Cr1 Se3 Sm1 (space group Pnma), element: Cr by r2SCAN+U (U by linear response) (remark: 4f levels left out) -> r2SCAN+U band gap (own U, no V) 0.38 eV